Computed values

## sodium hydroselenide in No. 40, neutral vacant Na site (Va_Na), 24-atom cell
r2SCAN results
mean outward relaxation of the nearest neighbours around the defect: 0.051 angstrom
max. displacement of host atoms: 0.232 angstrom

## Zr2Ta2WC5 in No. 8, neutral vacant Zr site (Va_Zr) (site 1 of 2), 30-atom cell
r2SCAN results
mean outward relaxation of the nearest neighbours around the defect: 0.063 angstrom
max. displacement of host atoms: 0.227 angstrom

## Nb3Ru4Cu in No. 139, neutral vacant Nb site (Va_Nb) (8-fold site), 32-atom cell
r2SCAN results
mean outward relaxation of the nearest neighbours around the defect: -0.033 angstrom
max. displacement of host atoms: 0.155 angstrom

## AgNi2IO6 in No. 146, neutral Ni-on-Ag antisite (Ni_Ag), 40-atom cell
PBEsol results
mean outward relaxation of the nearest neighbours around the defect: -0.179 angstrom
max. displacement of host atoms: 0.188 angstrom

## SrRhSn in No. 129, neutral vacant Sn site (Va_Sn), 24-atom cell
r2SCAN results
mean outward relaxation of the nearest neighbours around the defect: 0.065 angstrom
max. displacement of host atoms: 0.203 angstrom

## Ta7VC8 in No. 2, neutral vacant C site (Va_C) (site 3 of 4), 32-atom cell
r2SCAN results
mean outward relaxation of the nearest neighbours around the defect: 0.054 angstrom
max. displacement of host atoms: 0.136 angstrom

## silver antimony ditelluride in No. 164, neutral Ag-on-Sb antisite (Ag_Sb) (site 1 of 2), 36-atom cell
r2SCAN results
mean outward relaxation of the nearest neighbours around the defect: -0.070 angstrom
max. displacement of host atoms: 0.124 angstrom

## Zr3Pt4Si4 in No. 71, neutral Si-on-Zr antisite (Si_Zr) (13-fold site), 33-atom cell
r2SCAN results
mean outward relaxation of the nearest neighbours around the defect: -0.020 angstrom
max. displacement of host atoms: 0.146 angstrom

## In3Ga2PAs4 in Cm, neutral Ga-on-As antisite (site 2 of 4), 30-atom cell
r2SCAN results
mean outward relaxation of the nearest neighbours around the defect: -0.023 angstrom
max. displacement of host atoms: 0.106 angstrom

## Ti4MoIr3 in No. 139, neutral Ir-on-Mo antisite (Ir_Mo), 32-atom cell
r2SCAN results
mean outward relaxation of the nearest neighbours around the defect: 0.021 angstrom
max. displacement of host atoms: 0.031 angstrom

## Li7NbO6 in R3, neutral Li vacancy (site 2 of 3), 28-atom cell
r2SCAN results
mean outward relaxation of the nearest neighbours around the defect: 0.151 angstrom
max. displacement of host atoms: 0.435 angstrom

## TaNb2WCo8 in No. 156, neutral vacant Nb site (Va_Nb) (next to 12 Co, 1 Nb and 3 Ta), 36-atom cell
r2SCAN results
mean outward relaxation of the nearest neighbours around the defect: -0.051 angstrom
max. displacement of host atoms: 0.215 angstrom

## Mg3ZnO4 in No. 15, neutral vacant O site (Va_O) (next to 4 Mg and 2 Zn), 32-atom cell
r2SCAN results
mean outward relaxation of the nearest neighbours around the defect: -0.042 angstrom
max. displacement of host atoms: 0.443 angstrom

## W2Mo2GeSi7 in No. 99, neutral vacant W site (Va_W) (next to 4 Ge and 6 Si), 48-atom cell
r2SCAN results
mean outward relaxation of the nearest neighbours around the defect: -0.040 angstrom
max. displacement of host atoms: 0.085 angstrom

## Nb2Ru3Ni3Al4 in No. 1, neutral vacant Al site (Va_Al) (next to 5 Al, 1 Nb, 4 Ni and 4 Ru), 36-atom cell
r2SCAN results
remark: doubtful: a label or description may not fit the structure that was computed
mean outward relaxation of the nearest neighbours around the defect: 0.003 angstrom

## VWMoMn in No. 216, neutral W-on-Mn antisite (W_Mn), 32-atom cell
r2SCAN results
remark: doubtful
mean outward relaxation of the nearest neighbours around the defect: 0.020 angstrom
max. displacement of host atoms: 0.026 angstrom

## Cd2Zn4SeTe5 in No. 156, neutral vacant Cd site (Va_Cd) (site 2 of 2), 36-atom cell
r2SCAN results
mean outward relaxation of the nearest neighbours around the defect: -0.316 angstrom
max. displacement of host atoms: 0.328 angstrom

## ZrBi in P213, neutral Bi vacancy, 32-atom cell
r2SCAN results
remark: doubtful: the result may have an error that comes from the set-up or the analysis
mean outward relaxation of the nearest neighbours around the defect: -0.040 angstrom

## Ta3NbV2C6 in P3m1, neutral C vacancy (site 1 of 6), 48-atom cell
r2SCAN results
mean outward relaxation of the nearest neighbours around the defect: 0.029 angstrom
max. displacement of host atoms: 0.077 angstrom

## Ga3AlAs4 in No. 4, neutral Ga-on-As antisite (Ga_As) (site 4 of 4), 64-atom cell
r2SCAN results
mean outward relaxation of the nearest neighbours around the defect: -0.061 angstrom
max. displacement of host atoms: 0.292 angstrom

## K2CuP in No. 63, neutral vacant P site (Va_P), 32-atom cell
r2SCAN results
mean outward relaxation of the nearest neighbours around the defect: 0.004 angstrom
max. displacement of host atoms: 0.307 angstrom

## Zn4S3Te in No. 115, neutral vacant S site (Va_S) (site 2 of 2), 32-atom cell
PBEsol results
mean outward relaxation of the nearest neighbours around the defect: -0.100 angstrom
max. displacement of host atoms: 0.636 angstrom

## Hf12In3Ga in No. 123, neutral vacant Hf site (Va_Hf) (site 5 of 5), 32-atom cell
r2SCAN results
mean outward relaxation of the nearest neighbours around the defect: -0.018 angstrom
max. displacement of host atoms: 0.068 angstrom

## PdNb2S2Se4 in No. 12, neutral S-on-Se antisite (S_Se) (next to 2 Nb and 1 Pd), 27-atom cell
r2SCAN+rVV10 results
mean outward relaxation of the nearest neighbours around the defect: -0.015 angstrom
max. displacement of host atoms: 0.045 angstrom

## MgGaAlO4 in C2/m, neutral Ga vacancy, 42-atom cell
r2SCAN results
mean outward relaxation of the nearest neighbours around the defect: 0.118 angstrom
max. displacement of host atoms: 0.219 angstrom

## Sc6As3PS2 in No. 12, neutral S-on-As antisite (S_As) (site 1 of 2), 36-atom cell
r2SCAN results
mean outward relaxation of the nearest neighbours around the defect: 0.001 angstrom
max. displacement of host atoms: 0.016 angstrom

## InGaAl2Sb4 in No. 38, neutral vacant Sb site (Va_Sb) (site 2 of 6), 32-atom cell
r2SCAN results
mean outward relaxation of the nearest neighbours around the defect: -0.237 angstrom
max. displacement of host atoms: 1.194 angstrom

## barium iron tantalate in No. 225, neutral vacant Fe site (Va_Fe), 40-atom cell
r2SCAN results
remark: not the ground state
mean outward relaxation of the nearest neighbours around the defect: 0.103 angstrom
max. displacement of host atoms: 0.103 angstrom

## CaRh3O4 in No. 223, neutral vacant O site (Va_O), 32-atom cell
r2SCAN results
mean outward relaxation of the nearest neighbours around the defect: -0.259 angstrom
max. displacement of host atoms: 0.259 angstrom

## Mg6CuGaO8 in P4/mmm, neutral Ga-on-Mg antisite (site 2 of 3), 32-atom cell
r2SCAN results
mean outward relaxation of the nearest neighbours around the defect: 0.075 angstrom
max. displacement of host atoms: 0.307 angstrom

## Ru3CoNi2Al6 in No. 38, neutral vacant Al site (Va_Al) (next to 6 Al, 2 Co, 4 Ni and 2 Ru), 24-atom cell
r2SCAN results
mean outward relaxation of the nearest neighbours around the defect: -0.024 angstrom
max. displacement of host atoms: 0.083 angstrom

## Cd7Se2Te5 in No. 160, neutral vacant Cd site (Va_Cd) (site 1 of 7), 42-atom cell
r2SCAN results
mean outward relaxation of the nearest neighbours around the defect: -0.258 angstrom
max. displacement of host atoms: 0.285 angstrom